First-principles data

With DFT (LDA), we obtain for La4CoBi2 [I4/mmm, No. 139] a mean density of states in a window of roughly ±0.2 eV centred on EF of 0.887 states/eV per atom.
Calculations on HfRu5Al4 [P4/mmm, No. 123] (5 GPa) with DFT-r2SCAN yield a lattice parameter a of 3.037 Å, a c-axis lattice parameter of 14.88 Å, a density of 9.580 g cm⁻³, a mean NN distance of 2.601 Å and an average Hf-site bond length (8 nearest neighbors) of 2.696 Å.
With DFT-PBEsol, we obtain for Sr2Zn3Ga4Si [P-4m2, No. 115] ((001) in-plane biaxial strain of +1.6%, no out-of-plane cell relaxation) an average of the two in-plane principal stresses (tension taken as positive) of 1.886 GPa.
Calculations on WSe2 [P-6m2, No. 187] (+1.5% (0001) biaxial strain) with r²SCAN+rVV10 yield a computed min. direct gap of 1.447 eV. As measured, unstrained WSe2 (2H, P63/mmc) has a smallest direct gap of 1.78 eV (single crystal, 117 K, A exciton series limit, n = 2 to 5, thickness above 200 nm, exciton absorption series).
With r²SCAN+D3(BJ), we obtain for C2H6N10O2 [P-1] (at 4.5 GPa) a computed E_gap of 3.27 eV.
Calculations on Mg5HgS4Se2 [P3m1, No. 156] (-1.5% (11-20) biaxial strain) with DFT-PBEsol yield a strong-absorption edge at α = 10 × 10⁴ cm⁻¹ of 3.275 eV, a reflectance at 589 nm of 17.86 %, a real part of the complex refractive index at 589 nm of 2.452, a k (589 nm) of 0.154, a real part of the complex refractive index at 193 nm of 2.230 and a k (193 nm) of 1.729.
With MACE-MPA-0 (machine-learned potential), we obtain for Fe2Co2Pd3 [R3m, No. 160] (+1.6% (0001) biaxial strain) a total energy per atom referenced to zero strain of 5.586 meV atom⁻¹ and an average of the two in-plane principal stresses (tension taken as positive) of 3.997 GPa.
Calculations on Np2Pd2In [P4/mbm] with DFT-HSE06 (remark: not the ground state) yield a magnetic moment per atom of 1.65 μB per atom.
With DFT (LDA), we obtain for CdSnBi2 [Fm-3m, No. 225] (6 GPa) an atomic volume of 24.7 Å³ per atom.
With AM05, we obtain for NbSeSH [R3m, No. 160] (uniaxially strained by -4.5% along [11-20], zero transverse strain) a computed min. direct gap of 2.203 eV.
Calculations on Fe4Co3 [I4/mmm] with mBEEF (remark: doubtful: it includes the strain energy of another functional's geometry) yield an enthalpy of formation of -0.23 eV atom⁻¹.
Calculations on RbAg2AuS2 [C2/c, No. 15] with DFT-PBEsol yield an atomic volume of 27.4 Å³ per atom.
Calculations on BaMgLa2O5 [Immm] with DD-r²SCANH yield a computed min. direct gap of 5.000 eV.
Calculations on Sr2CaCoS6 [P21/c] with PET-OMat-S (machine-learned potential) yield a VRH shear modulus G of 21.79 GPa, an E_VRH of 57.35 GPa, a Poisson's ratio νH in the Hill approximation of 0.316, a vL (polycrystal) of 4.819 km s⁻¹, a transverse wave speed cT in a polycrystalline solid of 2.499 km s⁻¹ and an elastic Debye temperature θD of 296.2 K.
Calculations on Sb6S4Se2Te3 [Cm] with revM11 yield a computed min. direct gap of 4.363 eV.
With MS0, we obtain for CClP [I4mm] (at 1.5 GPa) a hole conductivity effective mass (directional harmonic mean) of 1.111 m_e.
With DFT-PBEsol, we obtain for Cd3Mg5Se4Te4 [R3m, No. 160] a CBM effective mass of 0.14 m_e.
Calculations on Sc2CoGa [P4/mmm, No. 123] with MACE-MPA-0 (machine-learned potential) yield an atomic volume of 17.0 Å³ per atom.
Calculations on YLuSn [P4/nmm, No. 129] with DFT-PBEsol yield an atomic volume of 27.0 Å³ per atom.
With SevenNet-l3i5 (machine-learned potential), we obtain for BeMg3Se2Te2 [Pmm2, No. 25] (remark: without LO-TO splitting) a top zone-centre optical mode of 399 cm-1.
With DFT-PBEsol, we obtain for Hf6NO [P-3, No. 147] an atomic volume of 16.9 Å³ per atom.
With DFT-PBEsol, we obtain for Cr5Ir [P4/mmm, No. 123] (2 GPa) a spin polarization around the Fermi energy of 5.75 %.
With PET-MAD-S 1.6 (machine-learned potential), we obtain for Ag2CuAlS4 [I-4, No. 82] a bulk modulus of 67 GPa.
With PBE0, we obtain for ZrSi2O6 [C2] a computed min. direct gap of 7.964 eV.